Computed values

Sr8RhAu2 (#12)
functional: rev-vdW-DF2
remark: doubtful: it includes the strain energy of another functional's geometry
heat of formation: -0.38 eV per atom

AgGaSTe (#9)
functional: DFT-r2SCAN
heat of formation: -0.47 eV per atom

Sc3Pd2 (P4/mmm)
functional: DFT (LDA)
remark: doubtful: it includes the strain energy of another functional's geometry
heat of formation: -0.70 eV per atom

In2Se2S3 (#12)
functional: r2SCAN+D3(BJ)
heat of formation: -0.42 eV per atom

TiNbGe2Si2 (#5)
functional: rev-vdW-DF2
remark: doubtful: it includes the strain energy of another functional's geometry
heat of formation: -0.45 eV per atom

Fr2Na3I5 (#12)
functional: DFT-HSE06
remark: doubtful: it includes the strain energy of another functional's geometry
heat of formation: -1.54 eV per atom

ordered K0.25Na0.75NbO3 (#229)
functional: AM05
remark: doubtful: it includes the strain energy of another functional's geometry
heat of formation: -2.56 eV per atom

Al2GeO5 (Pnnm)
functional: OFR2
remark: doubtful: it includes the strain energy of another functional's geometry
heat of formation: -2.55 eV per atom

TiRuFeAl (#216)
functional: DFT-r2SCAN
heat of formation: -0.54 eV per atom

AgCdAlTe3 (#8)
functional: DFT-PBEsol
heat of formation: -0.31 eV per atom

Nb2Rh (#140)
functional: vdW-DF-C09
remark: doubtful: it includes the strain energy of another functional's geometry
heat of formation: -0.23 eV per atom

Mg8S3O2SeTe2 (Pmm2)
functional: DFT-HSE06
remark: doubtful: it includes the strain energy of another functional's geometry
heat of formation: -1.50 eV per atom

SnGeO3 (#148)
functional: MACE-MPA-0 (machine-learned potential)
remark: doubtful: it includes the strain energy of another functional's geometry
heat of formation: -1.52 eV per atom

Li2MgCd3Sc2Te8 (C2)
functional: DFT (LDA)
remark: doubtful: it includes the strain energy of another functional's geometry
heat of formation: -0.68 eV per atom

ordered W0.8Mo0.2 (#87)
functional: PET-OMAD-S (machine-learned potential)
heat of formation: 0.00 eV per atom

Zr2PtGe2 (#12)
functional: DFT-PBEsol
heat of formation: -0.95 eV per atom

AgMnSe2 (#160)
functional: DFT-r2SCAN
remark: not the ground state
heat of formation: -0.52 eV per atom

ordered K2AgAuSe1.5S0.5 (#44)
functional: DFT-PBEsol
heat of formation: -0.65 eV per atom

ordered Sc4Te1.5S2.5Se (#1)
functional: DFT-r2SCAN
heat of formation: -1.87 eV per atom

Mg5ZnGa6 (#71)
functional: DFT-HSE06
remark: doubtful: it includes the strain energy of another functional's geometry
heat of formation: -0.10 eV per atom

TiAlV2C4 (#12)
functional: DFT-HSE06
remark: doubtful: it includes the strain energy of another functional's geometry
heat of formation: -0.43 eV per atom

In2PSb (P21/m)
functional: BEEF-vdW
remark: doubtful: it includes the strain energy of another functional's geometry
heat of formation: 0.14 eV per atom

Fe8Pt2NiPd (C2/m)
functional: PET-OMat-S (machine-learned potential)
heat of formation: -0.05 eV per atom

In2SiS2Se (#2)
functional: rVV10
heat of formation: -0.55 eV per atom